InGaZnO4 (amorphous, quench rate = 270 K/ps), In atom (bonded to 5 O; to 6 O without the defect; 2.62 Å from the defect) at an O vacancy (charge +2; the missing O was bonded to 1 In, 1 Ga and 1 Zn; nearest metals In at 2.6 Å, Zn at 2.7 Å, Zn at 2.8 Å, Ga at 2.9 Å and In at 3.1 Å) / r2SCAN (remark: such values missed their lab check, which had only other elements; a learned potential made the glass; includes a lasting rearrangement of the glass) / QCC C_Q for In-115 304 MHz / quadrupolar asymmetry 0.40
amorphous In-Ga oxide (In:Ga = 3:1), In atom (bonded to 6 O; 3.83 Å from the defect) at an O vacancy (charge 0; the missing O was bonded to 4 In; nearest metals In at 1.8 Å, In at 2.2 Å, In at 2.3 Å, In at 2.4 Å and Ga at 3.6 Å) / LAK on r2SCAN geometries (remark: such values missed their lab check, which had only other elements; a learned potential made the glass) / QCC C_Q for In-115 -110 MHz
amorphous In-Ga-Zn oxide (In:Ga:Zn = 2:1:1), In atom (bonded to 5 O and 1 H; to 5 O without the defect; 2.13 Å from the defect) at interstitial H (charge -1; as H on metal; nearest metals In at 1.7 Å, In at 2.1 Å, Zn at 2.5 Å, In at 3.2 Å and In at 3.4 Å) / r2SCAN (remark: such values missed their lab check, which had only other elements; a learned potential made the glass; usually not the lowest form at this charge; includes a lasting rearrangement of the glass) / QCC C_Q for In-115 299 MHz / quadrupolar asymmetry 0.72
amorphous In-Ga-Zn oxide (In:Ga:Zn = 3:1:2), In atom (bonded to 6 O; 3.95 Å from the defect) at interstitial H (charge -1; as a hydroxyl; nearest metals In at 2.3 Å, In at 2.4 Å, In at 2.4 Å, In at 2.8 Å and In at 2.9 Å) / r2SCAN (remark: such values missed their lab check, which had only other elements; a learned potential made the glass; it may ionize in a larger cell; metals trap two of the electrons, and in HSE06 such forms are almost never as stable as charge +1) / QCC C_Q for In-115 -231 MHz / quadrupolar asymmetry 0.34
amorphous phase of In-Ga-Zn-O with 4:2:3 cation stoichiometry, In atom (bonded to 6 O; 3.67 Å from the defect) at interstitial H (charge +1; as a hydroxyl; nearest metals Zn at 2.3 Å, In at 2.6 Å, In at 2.6 Å, Zn at 2.6 Å and In at 3.0 Å) / HSE06 on r2SCAN geometries (remark: such values missed their lab check, which had only other elements; a learned potential made the glass; the structure isn't a minimum in HSE06; includes a lasting rearrangement of the glass) / QCC C_Q for In-115 -237 MHz
amorphous In2O3 (a-In2O3), In atom (neighbours O at 2.09, 2.12, 2.14, 2.17 and 2.20 Å; nearest metal In at 3.09 Å; 2.15 Å from the defect) at an O vacancy (charge +2; the missing O was bonded to 3 In; nearest metals In at 2.2 Å, In at 2.6 Å, In at 2.7 Å, In at 3.4 Å and In at 3.7 Å) / LAK on r2SCAN geometries (remark: such values missed their lab check, which had only other elements; a learned potential made the glass; includes a lasting rearrangement of the glass) / QCC C_Q for In-115 303 MHz / quadrupolar asymmetry 0.54